Calculations on a •As≡Ga3 dangling bond with an added Cl, near the interface of HfO2 on GaAs(110) (depth 1.1 Å in GaAs, interface 2 = lower (110) GaAs face meeting HfO2) with r²SCAN (remark: one site in one model; the site was built around H, so may be tight; a lower structure may be missing; the passivant doesn't stay bonded at the defect; the defect moves or rebonds away from this site; its depth differs with its charge; not checked against measurements) yield a passivation reaction energy (negative if exothermic) exchanging atoms with Cl2 molecules (Fermi level at mid-gap of GaAs) of -1.87 eV and a passivation reaction energy (negative if exothermic) from HCl, releasing 1/2 H2 (Fermi level at mid-gap of GaAs) of -0.90 eV.